Simulation summary

At the r2SCAN+rVV10 level, In-doped wurtzite GaN with In on 33.3% of cation sites ((0001) film, -2% biaxial strain, one Ga₃₂In₁₆N₄₈ SQS) shows an effective coordination number around Ga of 4.0, a mean bond length of gallium atoms of 1.942 angstrom, an effective coordination number around In of 4.0, a mean bond length of indium atoms of 2.112 angstrom, an effective coordination number around N of 3.8 and a mean bond length of nitrogen atoms of 1.981 angstrom.

According to r2SCAN+rVV10, zinc and tantalum co-doped GaN, rocksalt phase, at 16.7% and 8.33% of the cation sites, respectively (stress-free, Ga₃₆Zn₈Ta₄N₄₈ SQS supercell, one configuration) has an effective coordination number around Ga of 5.8, a mean bond length of gallium atoms of 2.105 angstrom, an effective coordination number around Ta of 5.7, a mean bond length of tantalum atoms of 2.083 angstrom, an effective coordination number around Zn of 5.8 and a mean bond length of zinc atoms of 2.193 angstrom.

According to r2SCAN+rVV10, Ga₀.₇₅Sc₀.₂₅N, layered hexagonal, buckling suppressed by constraint, Lu dopant on 16.7% of cation sites (stress-free, Ga₂₈Sc₁₂Lu₈N₄₈ SQS supercell, one configuration) has an effective coordination number around Ga of 3.9, a mean bond length of gallium atoms of 2.007 angstrom, an effective coordination number around Lu of 4.8, a mean bond length of lutetium atoms of 2.205 angstrom, an effective coordination number around Sc of 4.7 and a mean bond length of scandium atoms of 2.135 angstrom.

At the r2SCAN+rVV10 level, wurtzite GaN with Sc on 8.33% of the cation sites ((0001) film at +3% biaxial strain, one quasi-random Ga44Sc4N48 cell) shows an effective coordination number around Ga of 4.0, a mean bond length of gallium atoms of 1.976 angstrom, an effective coordination number around Sc of 4.0, a mean bond length of scandium atoms of 2.096 angstrom, an effective coordination number around N of 4.0 and a mean bond length of nitrogen atoms of 1.983 angstrom.

At the r2SCAN+rVV10 level, rs-Al₀.₆₇Sc₀.₃₃N with 50 cation% Ga (stress-free, Ga₂₄Sc₁₆Al₈N₄₈ SQS supercell, one configuration) shows an effective coordination number around Ga of 5.9, a mean bond length of gallium atoms of 2.127 angstrom, an effective coordination number around Sc of 5.9, a mean bond length of scandium atoms of 2.187 angstrom, an effective coordination number around Al of 5.9 and a mean bond length of aluminum atoms of 2.081 angstrom.

At the r2SCAN+rVV10 level, rs-GaN with 25 cation% Y (stress-free, Ga₃₆Y₁₂N₄₈ SQS supercell, one configuration) shows an effective coordination number around Ga of 4.7, a mean bond length of gallium atoms of 2.071 angstrom, an effective coordination number around Y of 5.7, a mean bond length of yttrium atoms of 2.347 angstrom, an effective coordination number around N of 4.5 and a mean bond length of nitrogen atoms of 2.113 angstrom.

According to r2SCAN+rVV10, Ca/Si co-doped zinc-blende GaN (8.33% Ca and 8.33% Si, as fractions of cation sites) (stress-free, Ga₄₀Ca₄Si₄N₄₈ SQS supercell, one configuration) has an effective coordination number around Ga of 3.9, a mean bond length of gallium atoms of 1.947 angstrom, an effective coordination number around Si of 3.9, a mean bond length of silicon atoms of 1.778 angstrom, an effective coordination number around Ca of 4.0 and a mean bond length of calcium atoms of 2.230 angstrom.

According to r2SCAN+rVV10, magnesium and titanium co-doped GaN, rocksalt phase, at 8.33% and 8.33% of the cation sites, respectively (stress-free, Ga₄₀Mg₄Ti₄N₄₈ SQS supercell, one configuration) has an effective coordination number around Ga of 6.0, a mean bond length of gallium atoms of 2.106 angstrom, an effective coordination number around Ti of 5.8, a mean bond length of titanium atoms of 2.077 angstrom, an effective coordination number around Mg of 6.0 and a mean bond length of magnesium atoms of 2.177 angstrom.

According to r2SCAN+rVV10, Sc-doped wurtzite GaN with Sc on 25% of cation sites ((0001) film, +2% biaxial strain, one Ga₃₆Sc₁₂N₄₈ SQS) has an effective coordination number around Ga of 4.0, a mean bond length of gallium atoms of 1.971 angstrom, an effective coordination number around Sc of 4.0, a mean bond length of scandium atoms of 2.095 angstrom, an effective coordination number around N of 3.9 and a mean bond length of nitrogen atoms of 1.995 angstrom.

According to r2SCAN+rVV10, Y-doped wurtzite GaN with Y on 33.3% of cation sites ((0001) film, +3% biaxial strain, one Ga₃₂Y₁₆N₄₈ SQS) has an effective coordination number around Ga of 3.9, a mean bond length of gallium atoms of 1.995 angstrom, an effective coordination number around Y of 4.2, a mean bond length of yttrium atoms of 2.266 angstrom, an effective coordination number around N of 3.6 and a mean bond length of nitrogen atoms of 2.047 angstrom.

According to r2SCAN+rVV10, oxygen-doped wurtzite GaN (12.5% of the anion sites) with 4.17% compensating cation vacancies (Ga₄₆N₄₂O₆ periodic cell, no epitaxial constraint, relaxed lattice) has an effective coordination number around Ga of 4.0, a mean bond length of gallium atoms of 1.934 angstrom, an effective coordination number around N of 4.0, a mean bond length of nitrogen atoms of 1.940 angstrom, an effective coordination number around O of 2.8 and a mean bond length of oxygen atoms of 1.878 angstrom.

According to r2SCAN+rVV10, monoclinic (P21/c) ZrO₂ where Ga occupies 12.5% of the cation sites and F occupies 6.25% of the anion sites (stress-free, Zr₂₈Ga₄O₆₀F₄ SQS supercell, one configuration) has an effective coordination number around Ga of 5.1, a mean bond length of gallium atoms of 1.974 angstrom, an effective coordination number around Zr of 6.5, a mean bond length of zirconium atoms of 2.130 angstrom, an effective coordination number around O of 3.3 and a mean bond length of oxygen atoms of 2.111 angstrom.

At the r2SCAN+rVV10 level, GaN, layered hexagonal, buckling suppressed by constraint, In dopant on 16.7% of cation sites (stress-free, Ga₄₀In₈N₄₈ SQS supercell, one configuration) shows an effective coordination number around Ga of 3.4, a mean bond length of gallium atoms of 1.941 angstrom, an effective coordination number around In of 4.3, a mean bond length of indium atoms of 2.149 angstrom, an effective coordination number around N of 3.4 and a mean bond length of nitrogen atoms of 1.963 angstrom.

At the r2SCAN+rVV10 level, zinc blende GaN with Mg on 16.7% of the cation sites and Nb on 8.33% of the cation sites (stress-free, one quasi-random Ga36Mg8Nb4N48 cell) shows an effective coordination number around Ga of 3.9, a mean bond length of gallium atoms of 1.948 angstrom, an effective coordination number around Nb of 3.9, a mean bond length of niobium atoms of 1.947 angstrom, an effective coordination number around Mg of 3.9 and a mean bond length of magnesium atoms of 2.046 angstrom.

At the r2SCAN+rVV10 level, rs-GaN with 16.7 cation% Sc (stress-free, Ga₄₀Sc₈N₄₈ SQS supercell, one configuration) shows an effective coordination number around Ga of 5.9, a mean bond length of gallium atoms of 2.117 angstrom, an effective coordination number around Sc of 6.0, a mean bond length of scandium atoms of 2.187 angstrom, an effective coordination number around N of 5.9 and a mean bond length of nitrogen atoms of 2.127 angstrom.

According to r2SCAN+rVV10, wurtzite GaN with Be on 4.17% of the cation sites and Ti on 4.17% of the cation sites (stress-free, one quasi-random Ga44Be2Ti2N48 cell) has an effective coordination number around Ga of 4.0, a mean bond length of gallium atoms of 1.943 angstrom, an effective coordination number around Be of 3.9, a mean bond length of beryllium atoms of 1.817 angstrom, an effective coordination number around Ti of 4.0 and a mean bond length of titanium atoms of 1.924 angstrom.